Calculated properties

crystal  symmetry  system  functional  remark  lattice thermal conductivity in its best direction at 300 K by the Boltzmann equation in HSE06 [W/(m K)]  mean lattice thermal conductivity with one isotope of each element at 300 K by the Boltzmann equation in HSE06 [W/(m K)]  lattice thermal conductivity along a at 300 K by the Boltzmann equation in HSE06 [W/(m K)]  lattice thermal conductivity along b at 300 K by the Boltzmann equation in HSE06 [W/(m K)]  lattice thermal conductivity along c at 300 K by the Boltzmann equation in HSE06 [W/(m K)]
Co<sub>5</sub>CaO<sub>10</sub>  #15  temperature: 300  HSE06  without scattering by spins, k-mesh untested  44.17  27.21  8.66  34.82  44.17